tetragonal BaMoO₄, gold replacing molybdenum (AuMo), substitution level 1/4; rMS-RPBEl; net spin magnetic moment per cell: 3 Bohr magnetons; largest on-site spin moment: 0.612 Bohr magnetons
PbP₂O₆ (space group #14), neutral phosphorus monovacancy (VP) (site 1 of 4), 72-atom host supercell; PBEsol+SOC; net spin magnetic moment per cell: 1.003 Bohr magnetons; largest on-site spin moment: 0.429 Bohr magnetons; magnitude of the largest atomic orbital magnetic moment: 0.002 Bohr magnetons
Mg₃Cd₃Se₂Te₄ (space group #156), indium replacing cadmium (InCd) (site 1 of 3), substitution level 1/9; PBEsol (remark: doubtful); net spin magnetic moment per cell: 0.074 Bohr magnetons; largest on-site spin moment: 0.018 Bohr magnetons
Y₂CN₂O₂ (space group #164), selenium replacing nitrogen (SeN), substitution level 1/18; PBEsol; net spin magnetic moment per cell: 1 Bohr magnetons; largest on-site spin moment: 0.162 Bohr magnetons
Na₃Mg₂BiO₆ (space group #12), neutral bismuth antisite on the magnesium site (BiMg), 36-atom host supercell; PBEsol; net spin magnetic moment per cell: 0.977 Bohr magnetons; largest on-site spin moment: 0.139 Bohr magnetons
HfGeO₄ (space group #88), tungsten replacing germanium (WGe), substitution level 1/4; optB86b-vdW; net spin magnetic moment per cell: 2.001 Bohr magnetons; largest on-site spin moment: 1.530 Bohr magnetons
CuInSi₂O₆ (space group #146), boron replacing silicon (BSi) (site 1 of 2), substitution level 1/8; PBEsol+U; net spin magnetic moment per cell: 1 Bohr magnetons; largest on-site spin moment: 0.266 Bohr magnetons
MnPdNiAu (space group #119), gallium replacing nickel (GaNi), substitution level 1/8; r²SCAN (remark: doubtful: a reported test of magnetic order or of stability may not show what is said of it); net spin magnetic moment per cell: 0.831 Bohr magnetons